| Compound | Space group | Theory | Remark | Energy relative to the Immm phase [meV/atom] |
|---|---|---|---|---|
| Al3Cu4 | C2/m | AM05 | doubtful: it includes the strain energy of another functional's geometry | 15.77 |
| MoTi3 | Imma | DFT (PBEsol) | - | 62.08 |
| GaAu2Mg2 | Fdd2 | rev-vdW-DF2 | doubtful: it includes the strain energy of another functional's geometry | 14.25 |